compound  space group  case  theory  remark  formation energy [eV/atom]
ordered Cs$_{0.5}$NaLi$_{1.5}$Bi  P3m1  -  PBEsol+SOC  doubtful: it includes the strain energy of another functional's geometry  -0.39
Sc$_6$PdSi$_2$  P$\bar{6}$2m  -  HSE06 hybrid DFT  doubtful: it includes the strain energy of another functional's geometry  -0.65
Zn$_4$RuO$_6$  R$\bar{3}$c  -  r2SCAN meta-GGA  -  -1.23
ordered MoS$_{1.5}$Te$_{0.5}$  C2/m  isolated sheet, layer number N = 1  rVV10  -  -0.66
ordered Mg$_{0.75}$Cd$_{1.25}$Si  P$\bar{4}$3m  -  HSE06 hybrid DFT  doubtful: it includes the strain energy of another functional's geometry  0.05
ordered Ca$_2$IrRhAl$_{0.5}$Ga$_{0.5}$  C2  -  r²SCAN-L  doubtful: it includes the strain energy of another functional's geometry  -0.66
Pd5Ag2CuAuSn3  Cm  -  DFT (PBEsol)  -  -0.31
Y$_5$ScN$_6$  C2/m  -  PET-OMat-S+D3(BJ) (machine-learned potential)  -  -1.94